{"compound": "Y2CBr2", "space_group": "R-3m", "method": "r²SCAN+rVV10", "enthalpy of formation [eV/atom]": -1.6}
{"compound": "Cu3AsSe2S2", "space_group": "C2", "method": "r2SCAN", "enthalpy of formation [eV/atom]": -0.2}
{"compound": "Mg31ZnO32", "space_group": "Pm-3m", "method": "r2SCAN", "enthalpy of formation [eV/atom]": -2.9}
{"compound": "Y2ZnO4", "space_group": "C2/m", "method": "r2SCAN", "enthalpy of formation [eV/atom]": -3.2}
{"compound": "Hg2Ge2As3P", "space_group": "C2", "method": "r²SCAN+rVV10", "enthalpy of formation [eV/atom]": 0.0}
{"compound": "Be2TeSe", "space_group": "P-4m2", "method": "r2SCAN", "enthalpy of formation [eV/atom]": -0.7}
{"compound": "Mg₂Al₂Se₃S₂", "space_group": "P3̄m1, no. 164", "method": "r²SCAN+rVV10", "enthalpy of formation [eV/atom]": -1.3}
{"compound": "BaRhTeO₆", "space_group": "P312, no. 149", "method": "r2SCAN", "enthalpy of formation [eV/atom]": -1.6}
{"compound": "SrNiRuO₆", "space_group": "C2, no. 5", "method": "r²SCAN+U", "enthalpy of formation [eV/atom]": -1.5}
{"compound": "Ba3GaN3", "space_group": "P63/m", "method": "r2SCAN", "enthalpy of formation [eV/atom]": -0.7}
{"compound": "CuAl₂O₄", "space_group": "I4₁/amd, no. 141", "method": "r2SCAN", "enthalpy of formation [eV/atom]": -2.5, "experimental value": "CuAl2O4 (Fd-3m): formation enthalpy = -1823 kJ/mol (298 K)"}
{"compound": "LaPd₂As₂", "space_group": "I4/mmm, no. 139", "method": "r2SCAN", "enthalpy of formation [eV/atom]": -1.0}
{"compound": "SrAg₂GeSeS₃", "space_group": "P1, no. 1", "method": "r2SCAN", "enthalpy of formation [eV/atom]": -0.9}
{"compound": "Cd₃BeTe₄", "space_group": "P4̄3m, no. 215", "method": "r²SCAN+rVV10", "enthalpy of formation [eV/atom]": -0.5}
{"compound": "WMoSeS3", "space_group": "P3m1", "method": "r²SCAN+rVV10", "enthalpy of formation [eV/atom]": -0.9}
{"compound": "Ba₂CaAl₂As₄", "space_group": "C2/m, no. 12", "method": "r²SCAN+rVV10", "enthalpy of formation [eV/atom]": -1.2}
{"compound": "LiTiSi2O6", "space_group": "C2/c", "method": "r²SCAN+U", "enthalpy of formation [eV/atom]": -3.1}
{"compound": "Sc3S", "space_group": "Cmcm", "method": "r2SCAN", "enthalpy of formation [eV/atom]": -1.0}
{"compound": "Sr₂Cu(OH)₆", "space_group": "P2₁/c, no. 14", "method": "r2SCAN", "enthalpy of formation [eV/atom]": -1.6}
{"compound": "MgCdZn₂S₄", "space_group": "I4̄2m, no. 121", "method": "r2SCAN", "enthalpy of formation [eV/atom]": -1.1}
{"compound": "BaLu₂O₄", "space_group": "Fd3̄m, no. 227", "method": "r2SCAN", "enthalpy of formation [eV/atom]": -3.5}
{"compound": "HfGeTe", "space_group": "P4/nmm, no. 129", "method": "r²SCAN+rVV10", "enthalpy of formation [eV/atom]": -0.8}
{"compound": "LaMo₃(BO₃)₄", "space_group": "R32, no. 155", "method": "r²SCAN+U", "enthalpy of formation [eV/atom]": -2.6}
{"compound": "BaCuN", "space_group": "C2/c, no. 15", "method": "r2SCAN", "enthalpy of formation [eV/atom]": -0.5}
{"compound": "Ag₂CdSiTeSe₃", "space_group": "Cm, no. 8", "method": "r²SCAN+rVV10", "enthalpy of formation [eV/atom]": -0.3}
{"compound": "V₂SiO₄", "space_group": "Fd3̄m, no. 227", "method": "r²SCAN+U", "enthalpy of formation [eV/atom]": -2.6}
{"compound": "Sr₂CuO₂Br", "space_group": "R3̄m, no. 166", "method": "r2SCAN", "enthalpy of formation [eV/atom]": -2.3}
{"compound": "KSmSe₂", "space_group": "R3̄m, no. 166", "method": "r²SCAN+rVV10", "enthalpy of formation [eV/atom]": -2.0}
{"compound": "Ag₃NbS₄", "space_group": "P4̄3m, no. 215", "method": "r²SCAN+rVV10", "enthalpy of formation [eV/atom]": -0.5}
{"compound": "NaScP₂S₆", "space_group": "Fdd2, no. 43", "method": "r2SCAN", "enthalpy of formation [eV/atom]": -1.0}
{"compound": "RbCaF3", "space_group": "Pm-3m", "method": "r2SCAN", "enthalpy of formation [eV/atom]": -3.7}
{"compound": "Na₅InS₄", "space_group": "P2₁/m, no. 11", "method": "r2SCAN", "enthalpy of formation [eV/atom]": -1.2}